## exchange reaction Ga(C2H5)3(g) + BH3(g) → GaH(C2H5)2(g) + BH2CH2CH3(g)
r2SCAN-D4//ωB97X-D3(BJ) results
remark: not checked against measurements
ΔH_rxn at 298 K: -33.2 kJ mol⁻¹

## scission by aqueous HF2⁻ of the Ta–N bond in a TaO(OH)2-NHTaO(OH)2 cluster modeling the oxidized surface of tantalum nitride, 1 M etchant, 3 more waters treated explicitly, bond from the metal to the incoming group forms first
ωB97M-V/SMD//B3LYP-D4 results
remark: this method missed its lab check; includes the metal's uptake of water; the metal may hold too few waters; forms with a further bridge, which can be much lower, were left out
relative electronic energy of the pre-reactive complex (separated reactants set to zero): -195.4 kJ mol⁻¹
electronic energy change from the isolated reactants to the first TS (tantalum–fluorine bond formation and hydrogen transfer): -162.1 kJ mol⁻¹
electronic energy ΔE of the intact-bond intermediate with a new non-aqua ligand on the metal, measured from the isolated reactants: -254.8 kJ mol⁻¹
E_elec(TS2, Ta–N breaking and H transfer) − E_elec(separated reactants): -175.5 kJ mol⁻¹
product complex (PC) electronic energy relative to infinitely separated reactants: -296.9 kJ mol⁻¹

## gas-phase dissociative electron attachment e⁻ + AlH(NHtBu) → AlH + NHtBu⁻
r2SCAN-D4//ωB97X-D3(BJ) results
remark: not checked against measurements
minimum energy thermochemically required for the reaction at 0 K: 2.34 eV

## isolated neutral Fe–Ag atom pair, lowest-lying state found, measured from the free-atom dissociation limit
scalar-relativistic r2SCAN results
remark: not checked against measurements
V(r = 2.2 Å): -1.035 eV

## a-InGaZnO4 (cooling rate 3 K/ps), Ga atom (bonded to 4 O at 1.80 to 1.93 Å), defect-free quenched configuration #4
LAK on r2SCAN geometries results
remark: such values missed their lab check; a learned potential made the glass
nuclear quadrupole coupling constant C_Q of ⁷¹Ga: -15.2 MHz

## amorphous Si3N4 with 4.3 NH2 and 4.3 NH per nm², reaction C5H9O2* + H2 → tBuCOOH + H* at a full inhibitor layer of pivalic acid (bound by tBuCOOH + NH2* → C5H9O2* + NH3; 3.4 per nm²), 1.16 nm² cell
r2SCAN+rVV10 results
remark: this method missed its lab check on layers' densities and losses; a higher saddle may lie on the way; its edge-sharing tetrahedra may be unusually reactive; one patch of a glass that a learned potential made; the slab has a lower form
saddle-point energy relative to the isolated reactants: 1.81 eV
largest local barrier along the path, from an on-path minimum: 1.77 eV

## bare tungsten(110), reaction MoCl5 → MoCl4* + Cl* at a full inhibitor layer of pyrrole (bound by pyrrole → C4H4N* + ½ H2; 4.7 per nm²), lateral cell area: 1.48 nm²
r2SCAN+rVV10 results
remark: not checked against measurements; from a constrained structure, not a true saddle; the adsorbed precursor is ionized, so this holds only at about one per cell; the top may be a constrained point on the way into the layer
Ea from the adsorbed state: 1.50 eV

## bare RuAl(110) surface, surface Ru atom (bonded to 6 Al and 4 Ru, and to C and Si of the adsorbate; 0.2 Å above the adsorbate-free surface's top heavy atom) beside reacted SiMe3Cl (split into C2H6Si (on Ru), CH3 (on Ru) and Cl (on Al and Ru)), θ = 1.00 nm⁻²
r2SCAN on r2SCAN+rVV10 geometries results
remark: other products may be lower
net Bader charge of the ruthenium atom in the ground state: -1.55 e
Bader charge on Ru in the core-hole state, including the charge of the hole: -1.47 e

## isolated neutral Rh–Tl atom pair, lowest-lying state found, measured from the free-atom dissociation limit
scalar-relativistic PBE0 results
remark: not checked against measurements; lacks spin-orbit coupling, which matters here
V(r = 1.1 Å): 192.1 eV
V(r = 1.2 Å): 125.4 eV
V(r = 1.3 Å): 81.96 eV
V(r = 1.4 Å): 53.14 eV
V(r = 1.5 Å): 34.00 eV
V(r = 1.6 Å): 21.26 eV

## gaseous ScCl2(SH)⁻, doublet, anion of: dichloro(sulfanyl)scandium
ωB97X-D3(BJ) results
vibrational zero-point energy: 0.282 eV
min. harmonic vib. freq.: 72 cm-1
ω_max (harmonic): 2724 cm-1

## anatase TiO2 with 3 Si for Ti in 8 formula units, one quasi-random cell, stress-free, space group P2, the ideal anatase cell's axes a ≤ b
GGA-PBEsol results
remark: not checked against measurements; includes local shifts around the defects
mean polar displacement Δ_Ti along a: 0.000 angstrom
avg. Ti polar shift ∥ b: 0.000 angstrom
avg. Ti polar shift ∥ c: 0.000 angstrom
ionic polarisation using formal charges: 0.1 μC/cm²

## iridium [Fm-3m, #225], (701)-oriented surface, non-reconstructed, misoriented from the (100) plane
GGA-PBEsol results
remark: not checked against measurements
surface formation energy: 3.44 J m⁻²

## amorphous SiO2 with 4.1×10¹⁴ OH/cm², reaction Mo(CO)6 → Mo(CO)5* + CO at a full inhibitor layer of 2,2,6,6-tetramethyl-3,5-heptanedione (enol) (bound by Hthd + OH* → C11H19O2* + H2O; 1.4 per nm²), lateral cell area: 1.45 nm²
r2SCAN+rVV10 results
remark: not checked against measurements; one patch of a glass that a learned potential made; the reference layer relaxed to a lower form; the slab has a lower form
energy change of reaction from isolated reactants to adsorbed products: 0.68 eV

## gaseous ZrCl(OMe)2, name: chlorodimethoxozirconium
ωB97M-V//ωB97X-D3(BJ) results
Zr 4d weight in the excess-electron MO of the relaxed anion: 51 %
Zr 5s weight in the excess-electron MO of the relaxed anion: 43 %
contribution from outside the free atoms' occupied shells to the extra electron's orbital in the optimised anion: 5 %
RMS radius of the excess-electron orbital in the relaxed anion: 2.3 angstrom

## YNi4B [P6/mmm]
RPBE + Boltzmann transport results
remark: the same calculation in r2SCAN missed its lab check
a-axis electron mean free path at 295 K, ρλ/ρph: 8.83 nm
EMFP at 295 K, ∥ c (ρλ product / phonon-limited resistivity): 9.73 nm
current-weighted electron mean free path along the a axis at 295 K: 10.1 nm
electron mean free path along [001], weighted by contribution to the current, at 295 K: 10.5 nm

## bare cobalt(0001), reaction MoO2Cl2 → MoO2Cl* + Cl* at a full inhibitor layer of (dimethylamino)trimethylsilane (bound by SiMe3(NMe2) → SiC5H14N* + ½ H2; 2.0 per nm²), less one molecule per cell,, supercell area 1.47 nm², p_gas = 10 Pa
transition-state theory on rev-vdW-DF2//r2SCAN+rVV10 results
remark: not checked against measurements; an upper limit; with estimated vibrations
log10 of the reaction probability at 400 °C: 0.0

## wurtzite CoO(0001) with 5.7 bridging OH per nm² (a model of cobalt's native oxide) versus methylated amorphous SiO2 (a model of SiOCH), with 2.8 Si-CH3 and 1.4 OH per nm², initial uptake of bis(ethylcyclopentadienyl)ruthenium after the inhibitor aniline (100 Pa; a full layer wherever it stays), 10 Pa precursor partial pressure
transition-state theory on optB88-vdW//r2SCAN+rVV10 (no better than guessing on published processes) results
remark: r2SCAN+rVV10 missed its lab check on sticking probabilities; first steps on ideal surfaces, not a film's selectivity; one patch of a glass that a learned potential made; the limits are for a further step that takes 1 s or no time; the slab may have a lower form; this approach missed its lab check on selectivity; this method nearly closes the oxide's gap; uptake on SiOCH is rough; uptake on oxidised Co is rough
lower limit of log10 of the uptake rate on oxidized Co over that on SiOCH at 150 °C: -5.7
log10(rox-Co/r_SiOCH) upper bound (150 °C): 4.3

## hydrogen-terminated germanium (110) surface with one H on each topmost atom, recoil ejection of GeH from the surface, recoil: 8.827 eV to whole GeH, direction: outward normal, Ge-Ge bonds to surface: 3, depth of group's Ge below highest atom: 1.26 Å, cell: 1.36 nm², temperature: 0 K, one trajectory
r2SCAN molecular dynamics results
maximum retarding force on the recoiling GeH fragment: 3.53 eV/Å
Δz(GeH) at peak force: 1.27 angstrom
ejection angle from the surface normal as the GeH clears the surface: 49 degrees
lateral kinetic energy of GeH as it clears the surface: 0.37 eV
rotational and vibrational kinetic energy of GeH on leaving the surface: 0.30 eV
slab kinetic energy as GeH clears the surface: 0.54 eV

## gas-phase formation of Rh(SiH3)(CO)2 and CH3CHCH2 from Rh(CH2CHCH2)(CO)2 and SiH4 by silylation
ωB97X-D3(BJ) results
Rh–C interatomic distance for the bond that reacts in the first reactant: 2.17 angstrom
first-reactant Mayer bond order for the Rh–C bond that undergoes reaction: 1.51
Hirshfeld partial charge on the Rh atom of the first reactant: 0.16 e
H–Si interatomic distance for the bond undergoing reaction in the second reactant: 1.48 angstrom
BO_Mayer(H–Si) of the reacting bond in reactant 2: 0.96

## gaseous Ir(allyl)(CO)3⁺, doublet, cation of: (allyl)tricarbonyliridium
ωB97X-D3(BJ) results
Hirshfeld charge of the iridium atom: 0.23 e
allyl Hirshfeld charge: 0.26 e
lowest CO ligand charge (Hirshfeld): 0.16 e
Hirshfeld charge of the most positive CO ligand: 0.18 e
Hirshfeld atomic spin population of iridium: 0.68
Hirshfeld spin population on the allyl ligand: 0.09

## gas-phase reaction WOCl4 + SiH4 → W(O)HCl3 + SiH3Cl
ωB97M-V//PBE0-D3(BJ) results
remark: not checked against measurements
enthalpy of activation at 298 K (one step, relative to separated reactants): 79.4 kJ mol⁻¹
ΔG^‡ at 298 K, 1 bar for one step, referenced to isolated reactants: 120 kJ mol⁻¹
ΔG^‡ at 500 K, 1 bar for one step, referenced to isolated reactants: 149 kJ mol⁻¹
ΔG^‡ at 700 K, 1 bar for one step, referenced to isolated reactants: 177 kJ mol⁻¹

## gaseous AlF(NH2)2, name: diamidofluoroaluminium
CCSD(T)//ωB97X-D3(BJ) results
vertical ionisation energy (VIE): 9.94 eV

## wurtzite GaN with Gd on 50% of the cation sites, stress-free, one quasi-random Ga24Gd24N48 cell
r2SCAN+rVV10 results
remark: not checked against measurements
unit-cell edge length a: 3.581 angstrom
cell length c: 5.292 angstrom

## 2H-tungsten(IV) selenide [P63/mmc, #194], complex formed by the tungsten vacancy and a hydrogen interstitial (V(W)–H(i)), 2H polytype, at the measured lattice, charge -1, C2v symmetry
RPBE results
remark: the ground state's spin is unsure; may depend on the cell's size and k-points
average distance between the defect H atom and 2 neighboring W atoms: 1.867 angstrom